* trigonal Cu2 La1 Sb2 Zr1 (P-3m1, #164): DFT-HSE06 (remark: doubtful: the average over energy may be far from the value at the Fermi level itself, and can even change the other way) N(E) within ~0.2 eV of EF 0.354 states/eV per atom